Simulation summary

Sc3LiAl2 (P4/mmm, tetragonal) was studied in SevenNet-l3i5 (machine-learned potential), where its softest optical mode frequency at q = 0 (negative if unstable) equals 100.6 cm-1.